Computed values

LDA gives a (110)-oriented surface of AuCu$_{2}$Sn$_{3}$ in C2/m (8.2 Å thin film) (remark: doubtful: it includes the strain energy of another functional's geometry) a surface energy of 1.14 J/m².